Computed values

When CuMoO4 [Cmcm] is calculated with hybrid DFT (HSE06), the computed band gap E_g is 3.67 eV. When Na2CuPdBr6 [P21/c] is calculated with r²SCAN+U+rVV10, the computed band gap E_g is 0.15 eV. When KTl2InF6 [I4/m] is calculated with hybrid DFT (HSE06), the computed band gap E_g is 5.19 eV. When KGdGeS4 [P21] is calculated with hybrid DFT (HSE06), the computed band gap E_g is 3.42 eV. We ran hybrid DFT (HSE06) on Lu3Au3Sb4 [I-43d] and found that its computed band gap E_g is 0.98 eV. When Mg2RhAu4 [I4/mmm] is calculated with DFT (r2SCAN), the computed band gap E_g is 0.00 eV. When Na2UO3 [C2/m] is calculated with hybrid DFT (HSE06), the computed band gap E_g is 2.55 eV. We ran hybrid DFT (HSE06) on Sr5Fe4WO15 [C2/m] and found that its computed band gap E_g is 0.62 eV.